DFT (r2SCAN) run on SiC (P63mc), C on Si's site at the Si core of the basal 30° Shockley partial, 4H polytype, Burgers vector 1/3⟨1-100⟩, line along ⟨11-20⟩, glide plane (0001), core structure: glide set, with its core atoms paired along the line, one defect per 12.3 Å of line (remark: not checked against measurements) finished: charge transition level ε(+2/0) at the dislocation core, relative to the bulk VBM = 0.62 eV